Simulation summary

| Compound | Symmetry | System | Functional | Remark | Result |
|---|---|---|---|---|---|
| c-BN | - | hydrogen at an interstitial site neighboring a carbon-for-nitrogen substitution, charge -1, spin 1/2, about Cs symmetry, nucleus: H with 1 N at 1.04 Å and 1 B at 1.39 Å, part of the defect, 1.39 Å from the atom with the most spin | HSE06 hybrid DFT | this charge is never the stable one | ¹H Fermi contact coupling 4.19 MHz; ¹H anisotropic hyperfine constant b (A∥ = a + 2b) 25.3 MHz; net unpaired spin inside the atomic Voronoi polyhedron 0.072 electrons; PAW-sphere s spin population of the atom 0.003 electrons; N_p↑ − N_p↓ in the atom's PAW sphere 0.018 electrons |
| θ-Al₂O₃ | C2/m, no. 12 | hydrogen at an interstitial site neighboring a hafnium-for-aluminum substitution, charge -1, spin 1/2, on the Al site with 6 O at a mean 1.93 Å, about Cs symmetry, nucleus: H with 2 Al at 1.77 Å and 1 Hf at 1.96 Å, part of the defect, 1.96 Å from the atom with the most spin | r2SCAN on HSE06 geometries | - | ¹H Fermi contact coupling -23.2 MHz; ¹H anisotropic hyperfine constant b (A∥ = a + 2b) 7.91 MHz; net unpaired spin inside the atomic Voronoi polyhedron 0.104 electrons |
| HfO₄Si | I4₁/amd, no. 141 | hydrogen at an interstitial site neighboring a lanthanum-for-hafnium substitution, charge -1, spin 1/2, about C1 symmetry, nucleus: H with 2 Si at 1.87 to 2.05 Å, 4 O at 1.91 to 2.14 Å and 1 La at 2.62 Å, part of the defect and with the most spin | DD-PBE0 on HSE06 geometries | this charge is never the stable one | ¹H Fermi contact coupling 1236 MHz; ¹H anisotropic hyperfine constant b (A∥ = a + 2b) 4.21 MHz; net unpaired spin inside the atomic Voronoi polyhedron 0.605 electrons |
| zircon-type O₄SiZr | - | hydrogen at an interstitial site neighboring hydrogen at an interstitial site, charge +1, spin 1/2, about C1 symmetry, nucleus: H with 1 O at 0.99 Å, part of the defect, 2.91 Å from the atom with the most spin | HSE06 hybrid DFT | this charge is never the stable one | ¹H Fermi contact coupling 3.14 MHz; ¹H anisotropic hyperfine constant b (A∥ = a + 2b) 2.54 MHz; net unpaired spin inside the atomic Voronoi polyhedron 0.003 electrons; PAW-sphere s spin population of the atom 0.001 electrons |
| cubic GaP | - | hydrogen at an interstitial site neighboring an oxygen-for-phosphorus substitution, charge +1, spin 1/2, about Cs symmetry, nucleus: H with 1 O at 0.99 Å, part of the defect, 2.19 Å from the atom with the most spin | PBEsol on HSE06 geometries | this charge is never the stable one | ¹H Fermi contact coupling -0.65 MHz; ¹H anisotropic hyperfine constant b (A∥ = a + 2b) 18.3 MHz; net unpaired spin inside the atomic Voronoi polyhedron 0.218 electrons |